Computed values

formula; space group; functional; PBEsol refractive index; optical birefringence from the PBEsol functional
GdVO4; I41/amd; PBEsol, on the structure from r2SCAN, of the electrons alone, at long wavelengths; 2.113; 0.216
AlGdO3 perovskite; Pnma, No. 62; PBEsol, on the structure from r2SCAN, of the electrons alone, at long wavelengths; 2.147; 0.033
sulvanite Cu3NbSe4; P-43m, No. 215; PBEsol, on the structure from HSEsol, of the electrons alone, at long wavelengths; 2.732; 0.000
cubic ordered Cd0.25Zn0.75Se; P-43m, No. 215; PBEsol, on the structure from HSEsol, of the electrons alone, at long wavelengths; 2.758; 0.000